Relaxed structures from a DFT study of the reaction B-N-H* + AlMe3 → B-N-AlMe2* + CH4 (next cycle's ligand exchange; following N-H* + BCl3 → N-BCl2* + HCl and then N-BCl2* + NH3 → N-BCl(NH2)* + HCl and then N-BCl(NH2)* + NH3 → N-B(NH2)2* + HCl; the grafted B is bonded to one NH of the surface) on β-Si3N4(0001) with 6.0 NH2 and 6.0 NH per nm²

They can include metastable forms, forms that only their symmetry keeps from distorting, and reference structures, such as a clean host or a free molecule. Many lattices were held, and may come from another functional. Learned potentials proposed many of the starting structures, and made any amorphous part.

A slab (1 Al, 1 B, 2 C, 53 H, 71 N and 45 Si atoms), relaxed in r2SCAN+rVV10 with the first 60 atoms held:
173
Lattice="13.1581 0 0 -6.5791 11.3953 0 0 0 27.5" pbc="T T F"
H 10.907 0.976 6
H 6.859 1.361 6
H 1.971 1.461 6
H 4.328 4.775 6
H 0.28 5.159 6
H 8.55 5.26 6
H -2.251 8.573 6
H 6.859 8.958 6
H 1.971 9.058 6
H 4.546 1.866 6.36
H -0.657 2.727 6.36
H 9.268 3.005 6.359
H -2.033 5.664 6.36
H 5.922 6.525 6.36
H 2.69 6.803 6.359
H 4.546 9.463 6.36
H -0.657 10.323 6.36
H -3.89 10.602 6.359
N 8.772 0 7.197
Si 10.487 0.212 7.197
Si 7.731 1.378 7.197
Si 1.52 2.207 7.197
N -0.203 2.392 7.197
N 4.609 2.426 7.197
N 8.752 2.779 7.197
N 2.193 3.798 7.197
Si 3.908 4.011 7.197
Si 1.152 5.177 7.197
Si 8.099 6.006 7.197
N -1.97 6.225 7.197
N 6.376 6.19 7.197
N 2.173 6.577 7.197
N -4.386 7.597 7.197
Si -2.672 7.809 7.197
Si 7.731 8.975 7.197
Si 1.52 9.804 7.197
N -0.203 9.989 7.197
N 4.609 10.023 7.197
N -4.406 10.375 7.197
N 4.386 0 8.649
N 10.985 1.02 8.649
N 1.97 1.372 8.649
N 6.782 1.406 8.649
Si 5.059 1.591 8.649
Si -1.152 2.42 8.649
Si 9.251 3.586 8.649
N -2.193 3.798 8.649
N 4.406 4.818 8.649
N 0.203 5.205 8.649
N 8.549 5.171 8.649
Si -1.52 5.39 8.649
Si 5.427 6.218 8.649
Si 2.672 7.384 8.649
N 4.386 7.597 8.649
N -2.173 8.617 8.649
N 1.97 8.969 8.649
N 6.782 9.003 8.649
Si 5.059 9.188 8.649
Si -1.152 10.017 8.649
Si -3.908 11.183 8.649
Si 10.491 0.203 10.102
Si 7.74 1.387 10.101
Si 1.504 2.208 10.101
N -0.219 2.391 10.094
N 4.618 2.414 10.094
N 8.759 2.792 10.092
N 2.193 3.798 10.132
Si 3.914 3.998 10.101
Si 1.159 5.189 10.101
Si 8.087 6.003 10.104
N -1.964 6.211 10.094
N 6.361 6.194 10.098
N 2.182 6.59 10.091
N -4.385 7.596 10.137
Si -2.662 7.797 10.103
Si 7.741 8.983 10.098
Si 1.505 9.801 10.111
N -0.219 9.986 10.092
N 4.62 10.011 10.094
N -4.402 10.388 10.092
N 2.194 11.392 10.126
Si 5.069 9.183 11.548
Si -3.901 11.204 11.545
N 4.39 0.004 11.634
N 10.992 0.998 11.554
N 1.949 1.372 11.555
N 6.799 1.419 11.554
Si 5.084 1.588 11.554
Si -1.164 2.405 11.556
Si 9.246 3.595 11.558
N 10.964 3.796 11.643
N 4.414 4.799 11.555
N 0.212 5.218 11.551
N 8.529 5.173 11.558
Si -1.507 5.382 11.554
Si 5.414 6.206 11.555
Si 2.661 7.405 11.552
N 4.384 7.596 11.65
N -2.171 8.6 11.559
N 1.941 8.97 11.571
N 6.796 9.01 11.563
Si -1.161 10.007 11.554
N -0.155 2.423 12.935
N 4.571 2.45 12.937
N 8.765 2.707 12.932
N -2.02 6.246 12.935
N 6.432 6.229 12.934
N 2.193 6.492 12.919
N -0.169 10.023 12.933
N 4.587 10.053 12.936
N -4.367 10.31 12.927
Si 10.475 0.229 13.024
Si 7.73 1.347 13.018
Si 1.537 2.206 13.018
Si 3.897 4.015 13.012
Si 1.139 5.148 13.012
Si 8.127 5.995 13.031
Si -2.667 7.82 13.027
Si 7.761 8.953 12.988
Si 1.519 9.798 13.064
N 2.194 3.793 13.175
N -4.384 7.593 13.202
N 2.196 11.38 13.165
H 4.158 1.818 13.624
H 9.525 2.647 13.614
H -0.497 3.097 13.623
H -2.436 5.614 13.623
H 2.974 6.397 13.568
H -3.582 10.235 13.579
H -0.522 10.673 13.636
H 5.999 6.715 13.713
H 4.282 9.405 13.666
H 6.141 9.971 14.212
H 1.777 7.921 14.252
N 10.913 1.123 14.427
N 6.731 1.289 14.425
N 2.113 1.377 14.418
N 4.34 4.922 14.423
N 0.144 5.091 14.419
N 8.702 5.15 14.41
N -2.237 8.719 14.436
H 1.856 0.406 14.522
H 11.89 1.361 14.537
H 8.434 4.179 14.502
N 1.911 8.908 14.472
N 6.814 9.241 14.504
H 6.074 2.046 14.559
H 5.328 5.005 14.623
H -0.518 5.843 14.551
H -1.255 8.916 14.584
H 3.961 7.34 15.04
H 7.506 9.741 15.068
H 10.545 0.665 15.258
H 7.238 1.092 15.278
H 2.017 1.882 15.289
H 3.844 4.641 15.26
H 0.642 4.891 15.277
H 8.597 5.643 15.287
H -2.668 8.374 15.286
B 2.98 9.106 15.451
N 4.087 8.204 15.56
H 6.608 5.938 16.103
Al 5.814 8.465 16.125
N 2.947 10.299 16.247
H 2.072 10.785 16.345
C 6.764 6.838 16.706
H 7.849 7.001 16.775
H 5.809 10.989 16.828
H 3.547 10.392 17.05
C 6.089 10.037 17.299
H 7.145 10.134 17.587
H 6.433 6.587 17.722
H 5.536 9.976 18.244
